Formula, Space group, Method, Formation energy [eV/atom]
Lu12Zr10GeSiO42, Cm, r²SCAN, -3.58
orthorhombic La3Co4Si2B2Br, "Amm2, no. 38", GGA-PBEsol, -0.75